First-principles data

When K$_2$MgH$_4$(001) on a Si(110) substrate, coincidence cell 4 is calculated with r2SCAN+rVV10, the W$_{sep}$ is 0.259 J/m², the minimum atom–atom distance between film and substrate is 3.36 angstrom and the potential step due to the interface dipole is -1.42 eV.

When Fm-3m Al(111) on Pcca BiGaO3(100), fit 3 is calculated with r2SCAN+rVV10 with HSE06 band edges (remark: this method failed a lab check: a barrier's change between two metals on one substrate), the n-type Schottky barrier height is 0.0801 eV and the p-type Schottky barrier height is 2.86 eV.